When the Si$_4$TaW (010) surface (Cmmm) (slab thickness = 11.9 Å) is calculated with PBE, the density of states within about 0.2 eV of the Fermi level is 0.401 states/eV per atom.
We ran LDA (VWN) on a 2D form of NbSSe (R3m) (1-layer-thick film) and found that its density of states within about 0.2 eV of the Fermi level is 0.909 states/eV per atom.
We ran PBE on GeSiW (Cmcm) and found that its density of states within about 0.2 eV of the Fermi level is 0.150 states/eV per atom.
We ran PBE on the CoNiSi$_4$ (101) surface (P4/mmm) (slab thickness = 9.2 Å) and found that its density of states within about 0.2 eV of the Fermi level is 0.228 states/eV per atom.